At the DD-PBE0 on HSE06 geometries level, F on O's site next to P on Si's site in ZrSiO4 [I41/amd] (charge -1, spin 1/2, about C1 symmetry, nucleus: O with 1 P at 1.65 Å and 2 Zr at 2.18 to 2.24 Å, 4.21 Å from the atom with the most spin) (remark: this charge is never the stable one) shows an isotropic ¹⁷O hyperfine coupling a of -22.3 MHz, an axial ¹⁷O hyperfine coupling b (A∥ = a + 2b) of -1.96 MHz, a quadrupole coupling eQVzz/h of ¹⁷O of -4.87 MHz and a net spin on the atom (in its Voronoi cell) of 0.014 electrons.
At the LDA on r2SCAN+rVV10 geometries level, a ferroelectric o-phase (Pca21) Hf0.5Zr0.5O2 (001) layer between two grounded W (110) contacts (8 cation planes thick, ordered alloy, bcc W strained to fit the film, single domain, polarization counted from cubic fluorite, with Si in place of all the outermost cations at its top interface, polarized toward the top interface) (remark: the same calculation in HSE06 missed its lab check) shows an electron barrier (interface that the polarization points toward) of 1.06 eV.